Calculated properties

Compound & Space group & System & Theory & Remark & Calculated band gap [eV] & experimental value \\
\hline
GeSi11 & P3m1 & - & r²SCAN & - & 0.6 & - \\
zinc(II) selenide & - & -2.25% biaxial strain in the (110) plane & rSCAN & - & 1.9 & ZnSe (F-43m): band gap = 2.7 eV (p-type) \\
YGaAl2N4 & P3m1 & -2% uniaxial strain along [0001] & revPBE & - & 2.1 & - \\
antifluorite sodium telluride & - & - & GW (G₀W₀@LDA) & - & 3.3 & - \\
CO2 & Ima2 & - & GGA-PBE & - & 7.1 & - \\
Cd5HgTe6 & C2/m & - & revTPSS & - & 0.0 & - \\
2H-WSe2 & P63/mmc & +2% biaxial strain in the (0001) plane & PBE+D3(BJ) & - & 0.9 & unstrained WSe2 (P63/mmc): band gap = 1.16 eV (single crystal, indirect, photocurrent spectroscopy) \\
Fe2GeO & Cmmm & - & SCAN & - & 0.0 & - \\
SnGe3Se3Te & Pm & +1.8% shear strain between [100] and [010] & HSE06@PBE & - & 0.7 & - \\
Ba2ZrPbO6 & P4/mmm & - & GGA-PBE & - & 0.6 & - \\
Al2PAs & Pmn21 & +1.6% biaxial strain in the (001) plane & SCAN & - & 1.9 & - \\
Cd3HgZn2Se6 & P3m1 & +0.75% biaxial strain in the (0001) plane & vdW-DF-cx & doubtful: the gap is so narrow that the bands may be crossed or inverted & 0.1 & - \\
ZrSSe & I212121 & - & LDA & doubtful: it relaxed to a cell whose proportions differ from the given one's by over 8% & 1.2 & ZrSSe (P-3m1): band gap = 1.46 eV (single crystal, n-type, approximate) \\
ordered Ga0.75Al0.25N & Pm & +3% shear strain between [010] and [001] & LDA & - & 2.3 & Ga0.75Al0.25N (alloy, amorphous): optical gap = 4.1 eV (film, from transmission cutoff near 300 nm, UV-visible transmission) \\
3C-SiC & F-43m & -1.2% uniaxial strain along [001] & GFN1-xTB (tight binding) & - & 1.8 & unstrained SiC (β (cubic, diamond-type), F-43m): band gap = 2.2 eV \\
ordered W0.25Mo0.75S2 & Pmm2 & - & HSE06@PBE & - & 1.4 & - \\
NiCuAl3 & P3m1 & at 10 GPa & GGA-PBEsol & - & 0.0 & - \\
ThPt2Si2 & I4/mmm & - & LAK & - & 0.0 & - \\
macedonite (lead titanium oxide) & - & -0.8% uniaxial strain along [110] & r²SCAN & - & 2.1 & - \\
ordered CdSe0.5Te0.5 & P3m1 & +2.25% biaxial strain in the (0001) plane & PBE+D3 & - & 0.3 & - \\
ZrOSe & F-43m & on the lattice of ZrOS & GW (G₀W₀@PBE) & - & 1.4 & - \\
ordered Hf0.5Zr0.5O2 & Cmmm & at 8 GPa & HSE06@PBE & - & 5.8 & - \\
TiCrC & P3m1 & on the lattice of TiWC & GGA-PBE & - & 0.0 & - \\
KZnLaH6 & P3m1 & - & GW (G₀W₀@PBE) & - & 3.2 & - \\